[r2SCAN] MnAg2Au9 [P4/mmm]: V/N = 17.3 Å3/atom
[r²SCAN+rVV10] Ag2ZnAlSe4 [I-4]: V/N = 24.1 Å3/atom